When an O atom (bonded to 1 In, 1 Ga and 1 Zn; 3.77 Å from the defect) at interstitial H (charge -1; as a hydroxyl; nearest metals In at 2.6 Å, Zn at 2.7 Å, In at 2.7 Å, Ga at 3.0 Å and Ga at 3.1 Å) in InGaZnO4 (amorphous, low density, 4.75 g/cm³) is calculated with DFT-r2SCAN (remark: such values missed their lab check; a learned potential made the glass; metals trap two of the electrons, and in HSE06 such forms are almost never as stable as charge +1), the ¹⁷O NMR quadrupolar coupling parameter C_Q is 4.03 MHz and the EFG asymmetry parameter η is 0.54.